Simulation summary

According to HSE06 hybrid DFT, the (110) surface of SrHOI [Pnma] (9.2 Å film) has a specific surface energy of 0.31 J/m^2.